| formula | case | theory | remark | frequency of resonant phonon scattering [THz] |
|---|---|---|---|---|
| 4H-silicon carbide | H$_{i}$, 4H structure, net charge -1 | PBEsol (partly with r2SCAN force constants) + T-matrix | not checked against measurements; the defect's scattering is probably a little low; a weak resonance can come from the cell's size | 6.8 |